| compound | symmetry | method | heat of formation [eV per atom] |
|---|---|---|---|
| V14Cr | P42/mnm | r2SCAN | 0.04 |
| Sc5HfC4 | No. 12 | r2SCAN | -0.68 |
| Mg8Ir2Sn | Immm | r2SCAN | -0.28 |
| Sc4AsSeS2 | No. 10 | r2SCAN | -1.93 |
| GaSiTe3 | No. 162 | r2SCAN+rVV10 | -0.19 |
| Hf5Ru4Au | P4/mmm | r2SCAN | -0.77 |
| Mg14ZnSn | No. 187 | r2SCAN | -0.02 |
| Cs2Al2Si3S10 | No. 43 | r2SCAN+rVV10 | -1.16 |